- D022 ZrAl3 (I4/mmm), on the lattice of ZrGa3: PBE (remark: doubtful) avg. Fermi velocity vF 6.345 10⁵ m/s